Calculated properties

When CaSm3N [Pm-3m] is calculated with DFT-r2SCAN (remark: 4f moments left out), the largest atomic moment is 0.15 μB, the magnetisation is 0.11 T, the size of the spin polarisation at Fermi level is 4 % and the lead of parallel spins over the best other order is 9 meV per magnetic atom.
We ran DFT-r2SCAN on BiMnO4 [I4_1/amd] and found that its largest atomic moment is 1.43 μB, its magnetisation is 0.00 T and its lead of parallel spins over the best other order is -7 meV per magnetic atom.
When HgMnWBr7 [C2] is calculated with r²SCAN+U+rVV10, the largest atomic moment is 4.51 μB, the magnetisation is 0.00 T and the lead of parallel spins over the best other order is -188.1 meV per magnetic atom.
When V2Tc2O9 [C2/m] is calculated with r²SCAN+U, the largest atomic moment is 1.05 μB, the magnetisation is 0.00 T and the lead of parallel spins over the best other order is -212 meV per magnetic atom.
We ran r²SCAN+U on KNiO2 [Pna21] and found that its largest atomic moment is 1.80 μB, its magnetisation is 0.00 T and its lead of parallel spins over the best other order is -186.1 meV per magnetic atom.
We ran DFT-r2SCAN on BaW3N6 [P63/m] and found that its largest atomic moment is 0.48 μB, its magnetisation is 0.00 T, its size of the spin polarisation at Fermi level is 0.0 % and its lead of parallel spins over the best other order is -7.1 meV per magnetic atom.
We ran r²SCAN+U on MgNi3O4 [Pm-3m] and found that its largest atomic moment is 1.65 μB, its magnetisation is 0.00 T and its lead of parallel spins over the best other order is -119 meV per magnetic atom.
When europium monoxide (EuO) [P6_3/mmc] is calculated with r²SCAN+rVV10, the largest atomic moment is 6.68 μB, the magnetisation is 2.53 T, the size of the spin polarisation at Fermi level is 100 % and the lead of parallel spins over the best other order is 42 meV per magnetic atom. Experiment gives EuO (NaCl type, Fm-3m) a saturation magnetisation of 2.413 T. Experiment gives EuO (rock salt, Fm-3m) an ordered moment of 6.9 μB (for Eu).
We ran DFT-r2SCAN on EuSbO4 [C2/c] and found that its largest atomic moment is 5.93 μB, its magnetisation is 0.92 T and its lead of parallel spins over the best other order is 1 meV per magnetic atom.
When GdOI [Pmmn] is calculated with DFT-PBE, the largest atomic moment is 6.79 μB, the magnetisation is 0.00 T and the lead of parallel spins over the best other order is -8 meV per magnetic atom.
We ran DFT-PBE on B2 TiCo [Pm-3m] and found that its largest atomic moment is 0.98 μB, its magnetisation is 0.38 T, its size of the spin polarisation at Fermi level is 58 % and its lead of parallel spins over the best other order is 31 meV per magnetic atom.
We ran DFT-r2SCAN on GdCo2RuB2 [Cmmm] and found that its largest atomic moment is 7.13 μB, its magnetisation is 0.93 T, its size of the spin polarisation at Fermi level is 33 % and its lead of parallel spins over the best other order is -18 meV per magnetic atom.